{"formula": "AsBr3CaSr2", "sg": "P4/mmm", "xc": "LAK", "me* [m_0]": 0.44}
{"formula": "Ba3ZrTiSnO9", "sg": "Amm2", "xc": "LDA", "me* [m_0]": 1.79}
{"formula": "GaInO3", "sg": "R32", "xc": "r2SCAN", "me* [m_0]": 0.21}
{"formula": "O14SnTi3Y4", "sg": "R-3m", "xc": "PBE", "remark": "doubtful", "me* [m_0]": 1.76}
{"formula": "GaInSeTe", "sg": "C2", "xc": "PBEsol", "me* [m_0]": 0.53}
{"formula": "PtSe8Sn3", "sg": "C2/m", "xc": "vdW-DF-cx", "me* [m_0]": 0.33}
{"formula": "AlInGa2O6", "sg": "R3", "xc": "PBEsol+D3(BJ)", "me* [m_0]": 0.25}
{"formula": "SnPt2S2Se4", "sg": "C2", "case": "sheet, 2 layers", "xc": "rev-vdW-DF2", "remark": "doubtful", "me* [m_0]": 1.67}
{"formula": "Mg2SnGeO6", "sg": "R3", "xc": "r2SCAN", "me* [m_0]": 0.34}
{"formula": "MoSeTe", "case": "sheet", "xc": "PBEsol", "remark": "doubtful", "me* [m_0]": 0.59}
{"formula": "3R-MoSe2", "sg": "R3m", "case": "sheet, 4 layers", "xc": "rVV10", "me* [m_0]": 0.73}
{"formula": "AlGaIn2P4", "sg": "P-42m", "xc": "rSCAN", "me* [m_0]": 0.21}